Calculated properties

SnGe15 (P3m1), neutral Ge vacancy (site 6 of 15), 48-atom cell by DFT-r2SCAN (remark: doubtful: the moment doesn't fit the electron count, so bands are partly filled on this k-mesh) → net spin moment of the cell 0.587 μB, largest spin moment on one atom 0.101 μB
Ge₆S₂SeTe₃ (P1), neutral point defect V_S (site 1 of 2), 24-atom cell by DFT-PBEsol → mean outward shift of the defect site's first shell of neighbours -0.042 Å, largest shift of a host atom 0.756 Å